wadsleyite (Mg2SiO4), bismuth dopant on a magnesium site (Bi_Mg) (site 1 of 3), sublattice concentration 1/8; DD-r2SCANH; computed gap between filled and empty levels: 3.491 eV; net spin moment of the cell: 1 μB; largest spin moment on one atom: 0.410 μB
trigonal ordered ZnS0.25Se0.75 (P3m1, no. 156), neutral selenium vacancy defect (Vac_Se) (site 2 of 3), supercell size: 32 atoms, reference: pure elements; MS0 (remark: doubtful: it includes the strain energy of another functional's geometry); formation energy: 3.85 eV
monoclinic PtNi3Ge4 (Pm, no. 6); DFT-r2SCAN; lattice constant a: 5.407 Å; lattice constant b: 3.517 Å; lattice constant c: 5.936 Å; density: 9.733 g/cm³; mean distance to the nearest neighbour: 2.368 Å; β of the conventional cell: 90.11 °
trigonal WMoC (P-3m1, no. 164), (10-10) surface plane, film 7.9 angstroms in thickness; DFT-r2SCAN; surface energy: 3.13 J/m2